{"formula": "Zr5CuSn3", "sg": "P63/mcm", "case": "+3% uniaxial strain along [0001]", "xc": "r²SCAN", "average transverse strain [%]": -0.540}
{"formula": "spinel MgY2S4", "xc": "PBEsol", "remark": "without LO-TO splitting", "ω_max(Γ) [cm-1]": 329}
{"formula": "CsCl-type LiHg", "sg": "Pm-3m", "case": "on the lattice of LiIn", "xc": "PBEsol", "near-Fermi-level density of states (DOS, window half-width ≈ 0.2 eV) [states/eV per atom]": 0.313, "avg. Fermi velocity v_F [10⁵ m/s]": 11.51}
{"formula": "Ba2OTe", "sg": "#156", "xc": "r²SCAN", "remark": "doubtful: it includes the strain energy of another functional's geometry", "E_form [eV per atom]": -1.99}